Computed values

GGA-PBE run on RuIr (space group Cmmm, No. 65) (remark: doubtful: it includes the strain energy of another functional's geometry) finished: enthalpy of formation = 0.4 eV atom⁻¹
GGA-PBEsol run on GaAlO₃ (space group R3c, No. 161), +1.6% strain applied along the [0001] axis finished: directional harmonic mean hole mass ⟨1/mh*⟩⁻¹ = 1.440 m_0, ΔE vs. the undeformed cell = 2.338 meV atom⁻¹, uniaxial stress σ (positive in tension) = 5.437 GPa
GGA-PBEsol run on Hg₃SeTe₂ (space group P3m1, No. 156), -3.6% [0001] uniaxial strain, lateral dimensions fixed finished: ΔE vs. the undeformed cell = 10.51 meV atom⁻¹, uniaxial stress σ (positive in tension) = -2.696 GPa
GGA-PBE run on CdSb (space group Pbca), -2% biaxial strain in the (010) plane (remark: doubtful) finished: ΔE vs. the undeformed cell = 5.140 meV atom⁻¹